Calculated properties

1. YOCl (space group R-3m), (0001) surface, ending in Cl over Y, from the bulk band edges: HSE CBM depth below vacuum 3.07 eV
2. rorisite (calcium chlorofluoride), (001) slab, terminated by Cl over Ca, from the bulk band edges: HSE CBM depth below vacuum 1.73 eV
3. In$_2$(CN$_2$)$_3$(10$\bar{1}$1) surface (space group R$\bar{3}$c), terminated by CN$_2$ over InN, from the bulk band edges: HSE CBM depth below vacuum 4.34 eV
4. CuZn2InSe4 (space group I-42m), (110) surface, ending in Se over 2 Zn, from the bulk band edges: HSE CBM depth below vacuum 4.48 eV